According to r²SCAN, In4CsCl5 (I4/m) (remark: without LO-TO splitting) has a highest optical phonon frequency at Γ of 162 1/cm.
According to r2SCANh, Nb3Ta3As3Sb2P (C2) has a volume of 18.3 Å^3/atom.
According to SevenNet-l3i5 (machine-learned potential), ZrMgNa2S4 (P2/m) has a volume of 20.5 Å^3/atom.
According to HISS, D03 GaFe3 (at 4 GPa) (remark: doubtful: the result may have an error that comes from the set-up or the analysis; without LO-TO splitting) has a highest optical phonon frequency at Γ of 216 1/cm.
According to PET-OMat-S (machine-learned potential), GaInNiZr6 (P-6) has a Hill-averaged shear modulus GH of 43.40 GPa, an E_Hill of 113.5 GPa, a highest zone-center phonon frequency of the computed cell of 206.8 1/cm, an enthalpy of mixing ΔH_mix from the P-62m end members Zr6NiIn2 and Zr6NiGa2 of -2.091 meV atom⁻¹, a VRH Poisson's ratio of 0.308 and a longitudinal wave speed cL in a polycrystal of 4.722 km s⁻¹.
At the LDA level, GeSi2C2Sn (P3m1) shows a B0 of 130 GPa.
According to LDA, Au4Si (I-42m) (-4.5% uniaxial strain along [110]) has a frequency of the lowest Γ-point optical mode (negative values denote imaginary frequencies) of 28.81 1/cm.
According to rev-vdW-DF2, NiHfP (P-6m2) (+2.4% biaxial strain in the (0001) plane) has a volume of 14.7 Å^3/atom.